Simulation summary

When a two-dimensional (2D) nanosheet of Pb<sub>3</sub>GeSe<sub>4</sub> is calculated with r²SCAN, the theoretical bandgap energy is 1.16 eV.

When rhombohedral HfNb<sub>2</sub>VC<sub>4</sub> [R3m] ((0001)-plane biaxial strain: -1%) is calculated with rev-vdW-DF2, the cell volume per atom is 10.8 Å³/atom.

When 2H-tungsten(IV) telluride [P6<sub>3</sub>/mmc] ((0001)-plane biaxial strain: +0.75%) is calculated with rev-vdW-DF2, the ΔE vs. the undeformed cell is 1.262 meV/atom and the ⟨σ<sub>∥</sub>⟩ (tension positive) is 1.101 GPa.

When rhombohedral SnGeBi<sub>2</sub>Te<sub>5</sub> [R3m] ((0001)-plane biaxial strain: -0.5%) is calculated with LDA, the cell volume per atom is 31.3 Å³/atom.

When tetragonal AlSiGeTaO<sub>8</sub> [I-4m2] ((001)-plane biaxial strain: +1%) is calculated with r²SCAN, the electron effective mass m* is 1.13 mₑ.

When monoclinic Hf<sub>2</sub>TiN<sub>3</sub> [C2/m] (C2/m site ordering) is calculated with GGA-PBE, the D(E) averaged from about 0.4 eV below to about 0.4 eV above E<sub>F</sub> is 0.369 states/eV per atom and the configurational energy (Immm ordering taken as zero) is 2.276 meV/atom.

We ran GGA-PBE on monoclinic lutetium orthotantalate [P2/c] and found that its E<sub>f</sub> is -3.30 eV atom⁻¹.

We ran PW91 on orthorhombic ordered Cd<sub>0.25</sub>Zn<sub>0.75</sub>S [Amm2] and found that its E<sub>f</sub> is -0.69 eV atom⁻¹.

When cubic V<sub>2</sub>Fe<sub>21</sub>B<sub>6</sub> [Fm-3m] is calculated with GGA-PBE, the E<sub>f</sub> is -0.25 eV atom⁻¹.

When HfW2TiO8 [Pmmm] (-2.4% biaxial strain in the (010) plane, other dimensions held) is calculated with r²SCAN, the D(E) averaged from about 0.4 eV below to about 0.4 eV above E<sub>F</sub> is 0.535 states/eV per atom, the ΔE vs. the undeformed cell is 28.35 meV/atom and the ⟨σ<sub>∥</sub>⟩ (tension positive) is -17.28 GPa.

We ran GGA-PBE on trigonal Ti<sub>3</sub>Mo<sub>3</sub>C<sub>4</sub>Si<sub>2</sub> [P-3m1] and found that its lattice constant a is 3.066 Å, its c-axis length is 17.61 Å, its mass density is 6.203 g/cm^3 and its nearest-neighbor distance averaged over all atoms is 2.208 Å.

When rhombohedral ordered Sc<sub>0.6</sub>In<sub>0.4</sub>N [R-3m] ((0001)-plane biaxial strain: +0.75%) is calculated with MACE-MPA-0+D3(BJ) (machine-learned potential), the cell volume per atom is 11.9 Å³/atom.

When orthorhombic ordered Ge<sub>0.625</sub>Si<sub>0.375</sub> [Pmm2] (under uniaxial strain of -1.5% in the [100] direction) is calculated with Tersoff (force field), the ΔE vs. the undeformed cell is 2.196 meV/atom and the uniaxial stress σ (positive in tension) is -2.164 GPa.

We ran GGA-PBE on cubic LaAuCdCu [F-43m] (under 8 GPa) and found that its D(E) averaged from about 0.2 eV below to about 0.2 eV above E<sub>F</sub> is 0.836 states/eV per atom and its mean carrier speed at the Fermi energy is 4.688 10⁵ m/s.

When orthorhombic ordered Ga<sub>0.4</sub>Al<sub>0.6</sub>P<sub>0.8</sub>As<sub>0.2</sub> [Imm2] is calculated with MS2 (remark: doubtful), the electron effective mass m* is 0.37 mₑ.

We ran GGA-PBEsol on cubic PbGe [F-43m] (under 4.5 GPa) and found that its theoretical bandgap energy is 0.00 eV.

When hexagonal ZnLa<sub>2</sub>P<sub>2</sub>Te [P-6m2] is calculated with HSE06@PBE, the theoretical bandgap energy is 1.87 eV.

We ran GGA-PBEsol on hexagonal Ta<sub>4</sub>VN<sub>5</sub> [P-6m2] ((0001)-plane biaxial strain: -0.8%) and found that its cell volume per atom is 10.1 Å³/atom.

When hexagonal ordered Ge<sub>1.5</sub>Si<sub>1.5</sub>N<sub>4</sub> [P-6] (under uniaxial strain of -0.5% in the [0001] direction) is calculated with HSE06@PBE, the theoretical bandgap energy is 4.77 eV.

When monoclinic Y<sub>4</sub>Bi<sub>2</sub>NbSbSe<sub>14</sub> [C2/m] is calculated with SevenNet-0 (machine-learned potential), the cell volume per atom is 28.5 Å³/atom.

We ran GGA-PBEsol on tetragonal ordered Ni<sub>3</sub>Ga<sub>0.5</sub>Al<sub>0.5</sub> [P4/mmm] ((001)-plane biaxial strain: +3%) and found that its lattice constant a is 3.629 Å, its c-axis length is 6.765 Å, its mass density is 8.367 g/cm^3, its nearest-neighbor distance averaged over all atoms is 2.480 Å, its minimum first-shell distance around Ga is 2.480 Å and its d<sub>max</sub> from Ga to its first coordination shell is 2.566 Å.

When cubic palladium monosilicide [P2<sub>1</sub>3] is calculated with GGA-PBEsol, the softest optical mode frequency at q = 0 (negative if unstable) is 67.19 cm-1.

We ran GGA-PBE on hexagonal Na<sub>2</sub>Pt [P6<sub>3</sub>/mmc] ((10-10)-plane biaxial strain: +1%) and found that its c-axis length is 6.196 Å, its mass density is 6.104 g/cm^3, its nearest-neighbor distance averaged over all atoms is 2.931 Å, its minimum first-shell distance around Pt is 2.847 Å, its d<sub>max</sub> from Pt to its first coordination shell is 3.272 Å and its ε<sub>zz</sub> (z normal to the (10-10) plane) is -0.817 %.

We ran HSE06@PBE on a two-dimensional (2D) nanosheet of indium(II) selenide and found that its VBM depth below vacuum is 5.77 eV.

When MgRuP2 [R3m] is calculated with rSCAN (remark: doubtful: it includes the strain energy of another functional's geometry), the E<sub>f</sub> is -0.17 eV atom⁻¹.

We ran GGA-PBEsol on orthorhombic CsCu<sub>2</sub>Br<sub>3</sub> [Cmcm] (under uniaxial strain of +0.5% in the [010] direction) and found that its reciprocal of the direction-averaged inverse hole effective mass is 1.620 mₑ, its ΔE vs. the undeformed cell is 0.008 meV/atom and its uniaxial stress σ (positive in tension) is 0.046 GPa.

We ran GGA-PBE on monoclinic Bi<sub>4</sub>AsO<sub>4</sub>Br [C2/m] ([100] axis strained by -3%, remaining dimensions unchanged) and found that its ΔE vs. the undeformed cell is 6.260 meV/atom and its uniaxial stress σ (positive in tension) is -3.305 GPa.

When tetragonal ordered In<sub>0.25</sub>Ga<sub>0.75</sub>As [P-4m2] is calculated with GGA-PBEsol, the mass density is 5.391 g/cm^3, the nearest-neighbor distance averaged over all atoms is 2.481 Å, the lattice constant a is 4.077 Å, the c-axis length is 11.56 Å and the average nearest-neighbor distance at the 4-coordinate As site is 2.500 Å.

When trigonal ordered MgHf<sub>0.5</sub>Zr<sub>0.5</sub>Si [P-3m1] is calculated with GGA-PBE, the cell volume per atom is 18.0 Å³/atom.

We ran PET-OMat-S (machine-learned potential) on monoclinic ordered CoNiGe<sub>0.5</sub>Si<sub>1.5</sub> [Pm] and found that its modulus of rigidity (Hill average) is 68.37 GPa, its VRH Young's modulus is 180.3 GPa, its ν (Hill average) is 0.319, its longitudinal sound velocity v<sub>l</sub> (polycrystalline) is 6.247 km/s, its polycrystalline transverse sound velocity is 3.221 km/s and its Θ<sub>D</sub> (elastic) is 464.5 K.

When Ga7AlN2As6 [R3] is calculated with GGA-PBE (remark: doubtful: it includes the strain energy of another functional's geometry), the E<sub>f</sub> is -0.15 eV atom⁻¹.

When orthorhombic In<sub>2</sub>GaP<sub>3</sub> [Imm2] (under uniaxial strain of -2.4% in the [001] direction) is calculated with GW (G₀W₀@PBE), the theoretical bandgap energy is 1.46 eV.